## SbAt3 [R-3], sheet, 2 layers
HSE06+D3(BJ) results
theoretical bandgap energy: 2.06 eV

## Pt1 Se4 Sn1 [C2/m], two-dimensional structure, 1 layer
rev-vdW-DF2 results
conduction-band effective mass: 0.44 mₑ

## Ba1 Pt1 Sr1 [F-43m], Au_Pt, 1 in 8
HSE12 results
largest on-site spin moment: 0.043 μ_B

## Ge1 O8 Sn3 [Cm], neutral Ge_i, 36-atom cell
r2SCAN+D3(BJ) results
remark: doubtful: the moment doesn't fit the electron count, so bands are partly filled on this k-mesh
net spin magnetization integrated over the cell: 0.741 μ_B
largest on-site spin moment: 0.161 μ_B

## Zn2SnSiAs4 [P1]
PET-OMat-S (machine-learned potential) results
G_H: 31.25 GPa
Hill Young's modulus E_H: 78.89 GPa
largest normal-mode wavenumber at the simulation cell's Brillouin-zone center: 377.4 cm^-1
ν_H: 0.262
polycrystalline P-wave velocity: 4.442 km/s
isotropic aggregate V_S: 2.522 km/s

## Ni2 V1 Zn1 [P4/mmm], Hg_Zn, 1 in 8
PBEsol results
average DOS within approximately ±0.4 eV of the Fermi level: 0.727 states/eV per atom

## Ag2 Mg3 Sr1 [P6/mmm]
r2SCAN results
lattice parameter along the a axis: 6.045 Å
unit cell dimension c: 4.581 Å

## Mg2 Rh3 Si1 [Cmmm]
r2SCAN+SOC results
average volume per atom: 13.8 Å³/atom